Compound  Symmetry  Method  Result
Ge₂S₃  Pnma  r²SCAN+rVV10  hole effective mass along the a axis 0.41 m₀; hole eff. mass (c direction) 1.0 m₀; b-axis hole effective mass 1.2 m₀
sodium copper silver phosphide Na₄CuAgP₂  C2/m  hybrid DFT (HSE06)  theoretical lowest direct bandgap 1.41 eV; theoretical Eg^SOC 1.34 eV